First-principles data

At the TASK level, oxygen vacancy with 2 incorporated hydrogen atoms near the interface of amorphous Al2O3 on amorphous InGaZnO4 (0.7 Å into the amorphous InGaZnO4 from interface 2) (remark: one site in one model; one charge is only metastable; the same calculation in HSE06 missed its lab check) shows a Fermi level above the amorphous InGaZnO4 VBM at which charge states +2 and +1 have equal formation energy of 4.46 eV. According to r²SCAN, C on O's site with added F near the interface of amorphous SiO2 on amorphous InGaZnO4 (model 2) (4.0 Å into the amorphous InGaZnO4 from interface 1) (remark: one site in one model; one charge is only metastable; the glass itself may hold the carrier; includes a wider rearrangement of the stack; the same calculation in HSE06 missed its lab check) has a Fermi level above the amorphous InGaZnO4 VBM at which charge states +3 and +1 have equal formation energy of 1.63 eV.